Simulation summary

A complex of Hf-site Si and Hf-site W in ordered Hf0.5Zr0.5O2 (space group Pc) (atomically ordered alloy, global-minimum geometry for each charge state q) was studied in hybrid DFT (HSE06) (remark: the supercell may bias an open shell's anisotropy; it may have changed its form; not checked against measurements), where its change in formation energy at a hydrostatic volume change of +1.5% (charge +1, Fermi level at the valence band top) equals 4 meV, its change in formation energy at -2% biaxial strain in the (001) plane (charge +1, Fermi level at the valence band top) equals -174 meV and its change in formation energy at +2% biaxial strain in the (001) plane (charge +1, Fermi level at the valence band top) equals -379 meV.